compound  space group  system  functional  remark  result  measured
Ba4PbHf5O15  #123  -  WC  -  hole mass (harmonic mean over directions) 1.758 m_e  -
Cd2Sc2InGaO8  #12  -3% biaxial strain in the (010) plane  PBE  doubtful  hole mass (harmonic mean over directions) 1.410 m_e  -
MoSeS  #164  -1.6% biaxial strain in the (0001) plane  rev-vdW-DF2  doubtful  hole mass (harmonic mean over directions) 1.153 m_e  -
CuSbF2Cl2  #31  -  PBEsol+D3(BJ)  doubtful  hole mass (harmonic mean over directions) 3.326 m_e  -
SnPtS2Se2  -  nanosheet, +0.8% biaxial strain in its plane  PW91  -  hole mass (harmonic mean over directions) 0.425 m_e  -
MgCd2Te3  #156  -  WC  -  hole mass (harmonic mean over directions) 0.238 m_e  -
KMgSb  #129  -  PBEsol  doubtful  hole mass (harmonic mean over directions) 0.510 m_e  -
LiInBr2  #123  -  PBE  -  hole mass (harmonic mean over directions) 0.780 m_e  -
LiScSe2  #33  on the lattice of LiInSe2  WC  doubtful  hole mass (harmonic mean over directions) 2.249 m_e  -
SiO2  #46  +1.5% biaxial strain in the (001) plane, other dimensions held  revPBE+D3  doubtful: it relaxed to a cell whose proportions differ from the given one's by over 8%  hole mass (harmonic mean over directions) 3.247 m_e; energy relative to the unstrained cell 3.656 meV/atom; mean in-plane stress, positive in tension 2.300 GPa  -
delafossite CuInO2  R-3m  -  PBE  doubtful  hole mass (harmonic mean over directions) 3.173 m_e  -
Na5AgF6  #10  +1.6% uniaxial strain along [100]  PBE+D3  doubtful  hole mass (harmonic mean over directions) 9.335 m_e  -
4H-SiC  -  -  PBEsol  -  hole mass (harmonic mean over directions) 0.620 m_e  hole mass 1 m_e (4H, density-of-states)
Na2BiSbO6  #146  -  PBE  doubtful  hole mass (harmonic mean over directions) 6.441 m_e  -
In4Al2P3As3  #8  -  LDA  -  hole mass (harmonic mean over directions) 0.141 m_e  -
LaTaO4  #13  -0.5% uniaxial strain along [001]  r2SCAN  -  hole mass (harmonic mean over directions) 1.863 m_e; energy relative to the unstrained cell 0.204 meV/atom; uniaxial stress, positive in tension -0.933 GPa  -
GeZr2O6  C222  -  r2SCAN  doubtful  hole mass (harmonic mean over directions) 3.307 m_e  -
Li2PNbS6  #146  +2% uniaxial strain along [1-100], other dimensions held  PBE+D3(BJ)  doubtful  hole mass (harmonic mean over directions) 1.617 m_e  -
Mg3HgSeSTe2  #156  -  PBEsol  -  hole mass (harmonic mean over directions) 0.213 m_e  -
WMoS2Se2  Cm  +1.2% uniaxial strain along [001]  rVV10  -  hole mass (harmonic mean over directions) 0.735 m_e  -
La3NbO7  #63  +2.4% uniaxial strain along [100]  r2SCAN  -  hole mass (harmonic mean over directions) 1.980 m_e; energy relative to the unstrained cell 4.644 meV/atom; uniaxial stress, positive in tension 4.303 GPa  -
In3GaN4  #12  -0.8% biaxial strain in the (001) plane  PBEsol  doubtful  hole mass (harmonic mean over directions) 0.858 m_e  -
YSiGeNbO8  #119  -  r2SCAN  -  hole mass (harmonic mean over directions) 2.986 m_e  -
W2MoS6  #8  +2.4% biaxial strain in the (001) plane  GFN1-xTB (tight binding)  -  hole mass (harmonic mean over directions) 0.755 m_e; energy relative to the unstrained cell 7.704 meV/atom; mean in-plane stress, positive in tension 2.802 GPa  -